Computed values

We ran LDA on a substitutional arsenic impurity at the phosphorus site in barium manganese iron phosphide BaMnFeP$_{2}$ [I$\bar{4}$m2] (on 1 of 10 sublattice sites) and found that its density of states within about 0.4 eV of the Fermi energy is 0.899 states/eV per atom, its spin polarization around the Fermi energy is -29.18 %, its total spin moment per cell is 5.023 μB and its maximum local spin moment is 0.801 μB.

When the (100) facet of MnFeAl intermetallic [P4/nmm] (d$_{slab}$ = 7.0 Å) is calculated with r²SCAN, the density of states within about 0.2 eV of the Fermi energy is 0.494 states/eV per atom, the spin polarization around the Fermi energy is -25.57 % and the maximum local spin moment is 4.057 μB.